Calculated properties

the scandium–indium neutral-atom pair in isolation (lowest-energy state found, with respect to the isolated atoms) was studied in scalar-relativistic r2SCAN (remark: not checked against measurements; the basis may hold a barely bound electron too tightly), where its interaction energy at a separation of 0.25 Å equals 10574.9 eV.
Within scalar-relativistic ωB97M-V, the aluminum–zirconium neutral-atom pair in isolation (lowest-energy state found, with respect to the isolated atoms) (remark: not checked against measurements) is found to have an interaction energy at a separation of 1.8 Å of 3.304 eV, an interaction energy at a separation of 2 Å of 0.795 eV, an interaction energy at a separation of 2.2 Å of -0.419 eV and an interaction energy at a separation of 2.4 Å of -1.149 eV.
the bromine–barium neutral-atom pair in isolation (lowest-energy state found, with respect to the isolated atoms) was studied in scalar-relativistic MP2 (remark: not checked against measurements; less sure, as one determinant describes the pair poorly), where its interaction energy at a separation of 0.7 Å equals 962.7 eV and its interaction energy at a separation of 1.4 Å equals 58.47 eV.
the sodium–zinc neutral-atom pair in isolation (lowest-energy state found, with respect to the isolated atoms) was studied in scalar-relativistic LDA (remark: not checked against measurements), where its interaction energy at a separation of 0.15 Å equals 11027.7 eV, its interaction energy at a separation of 0.2 Å equals 6313.3 eV, its interaction energy at a separation of 0.25 Å equals 4031.3 eV, its interaction energy at a separation of 0.3 Å equals 2647.7 eV, its interaction energy at a separation of 0.35 Å equals 1783.0 eV and its interaction energy at a separation of 0.4 Å equals 1240.2 eV.
Within scalar-relativistic r2SCAN, the vanadium–krypton neutral-atom pair in isolation (lowest-energy state found, with respect to the isolated atoms) (remark: not checked against measurements) is found to have an interaction energy at a separation of 0.6 Å of 803.0 eV, an interaction energy at a separation of 0.7 Å of 492.7 eV and an interaction energy at a separation of 0.8 Å of 309.3 eV.
the manganese–hafnium neutral-atom pair in isolation (lowest-energy state found, with respect to the isolated atoms) was studied in scalar-relativistic MP2 (remark: not checked against measurements; lacks spin-orbit coupling, which matters here), where its interaction energy at a separation of 1 Å equals 115.0 eV, its interaction energy at a separation of 1.1 Å equals 65.16 eV and its interaction energy at a separation of 2 Å equals 1.704 eV.
Within scalar-relativistic Hartree-Fock, the hydrogen–rhenium neutral-atom pair in isolation (lowest-energy state found, with respect to the isolated atoms) (remark: not checked against measurements) is found to have an interaction energy at a separation of 0.07 Å of 8175.8 eV, an interaction energy at a separation of 0.1 Å of 4657.9 eV, an interaction energy at a separation of 0.125 Å of 3190.8 eV, an interaction energy at a separation of 0.15 Å of 2286.6 eV, an interaction energy at a separation of 0.2 Å of 1272.1 eV and an interaction energy at a separation of 0.25 Å of 772.1 eV.
an isolated pair of neutral Cr and Ir atoms (lowest electronic state found, relative to the separate atoms) was studied in scalar-relativistic ωB97M-V (remark: not checked against measurements), where its interaction energy at a separation of 0.3 Å equals 10210.9 eV, its interaction energy at a separation of 0.35 Å equals 6795.6 eV, its interaction energy at a separation of 0.4 Å equals 4619.6 eV, its interaction energy at a separation of 0.45 Å equals 3229.7 eV, its interaction energy at a separation of 0.5 Å equals 2323.5 eV and its interaction energy at a separation of 0.6 Å equals 1268.0 eV.
Within scalar-relativistic PBE0, the silicon–tin neutral-atom pair in isolation (lowest-energy state found, with respect to the isolated atoms) (remark: not checked against measurements; the basis may hold a barely bound electron too tightly) is found to have an interaction energy at a separation of 0.45 Å of 1770.6 eV.
the carbon–aluminum neutral-atom pair in isolation (lowest-energy state found, with respect to the isolated atoms) was studied in scalar-relativistic LDA (remark: not checked against measurements), where its interaction energy at a separation of 0.3 Å equals 861.8 eV, its interaction energy at a separation of 0.35 Å equals 604.3 eV, its interaction energy at a separation of 0.4 Å equals 430.5 eV, its interaction energy at a separation of 0.45 Å equals 311.5 eV, its interaction energy at a separation of 0.5 Å equals 229.1 eV and its interaction energy at a separation of 0.6 Å equals 130.3 eV.
the hydrogen–niobium neutral-atom pair in isolation (lowest-energy state found, with respect to the isolated atoms) was studied in scalar-relativistic ωB97M-V (remark: not checked against measurements), where its interaction energy at a separation of 0.05 Å equals 7833.1 eV, its interaction energy at a separation of 0.07 Å equals 4904.8 eV, its interaction energy at a separation of 0.1 Å equals 2874.5 eV, its interaction energy at a separation of 0.125 Å equals 1997.0 eV, its interaction energy at a separation of 0.15 Å equals 1449.8 eV and its interaction energy at a separation of 0.2 Å equals 842.2 eV.
an isolated pair of neutral Ni and In atoms (lowest electronic state found, relative to the separate atoms) was studied in scalar-relativistic Hartree-Fock (remark: not checked against measurements), where its interaction energy at a separation of 0.3 Å equals 8608.0 eV, its interaction energy at a separation of 0.35 Å equals 5792.7 eV, its interaction energy at a separation of 0.4 Å equals 4035.1 eV, its interaction energy at a separation of 0.45 Å equals 2913.6 eV, its interaction energy at a separation of 0.5 Å equals 2099.1 eV and its interaction energy at a separation of 0.6 Å equals 1106.2 eV.